Simulation summary

When a 2D sheet of HfVSe4 (space group C2/m) (number of layers: 2) is calculated with PBE+D3(BJ), the net magnetization is 0.2 μ_B/atom. We ran PBEsol on Si3CGe2 (space group P3m1) and found that its V/N is 17 A^3/atom.